DFT results

fourth transition state in the aqueous cleavage of the Zr-O bond of Zr(OH)₃-OZr(OH)₃ (a cluster model of ZrO₂) by H₂SO₄, 3 further explicit waters, etchant at 1 mol/L, its parts already together, a path on which the metal first binds the new group; at this point: Zr-O breaks | B3LYP-D4/C-PCM | Zr-O bond distance (bond to the leaving group) 3.048 Å | magnitude of the imaginary frequency ν‡ 73 cm⁻¹
first transition state in the aqueous cleavage of the Zr-O bond of Zr(OSiH3)2(OH)-OSiH3 (a cluster model of a silicate of Zr) by HF with H3O⁺, 3 further explicit waters, etchant at 1 mol/L, its parts already together, a path on which the metal first binds the new group; at this point: Zr-F forms | B3LYP-D4/C-PCM | Zr-O bond distance (bond to the leaving group) 1.982 Å | magnitude of the imaginary frequency ν‡ 133 cm⁻¹ | incipient Zr–F bond length 2.590 Å | entering group–reaction centre–leaving group angle 74 °
TS2 for cleavage of the Zr–O bond of the ZrO₂ model cluster Zr(OH)₃-OZr(OH)₃ by HF in water, 6 further explicit waters, etchant at 1 mol/L, a path on which the metal first binds the new group; at this point: 2 H transfers | B3LYP-D4/C-PCM | Zr-O bond distance (bond to the leaving group) 2.101 Å | magnitude of the imaginary frequency ν‡ 517 cm⁻¹
transition state 2 along the aqueous H₃PO₄ pathway cleaving Zr-O in Zr(OSiH₃)₂(OH)-OSiH₃, a cluster representing a silicate of Zr, 3 further explicit waters, etchant at 1 mol/L, a path on which the metal first binds the new group; at this point: H transfer | B3LYP-D4/C-PCM | Zr-O bond distance (bond to the leaving group) 2.246 Å | magnitude of the imaginary frequency ν‡ 752 cm⁻¹